[DFT (PBEsol)] GeVCSn [P3m1], on the lattice of GeSiCSn (remark: doubtful: the result may have an error that comes from the set-up or the analysis): avg. 1NN shell distance (V site) = 2.291 Å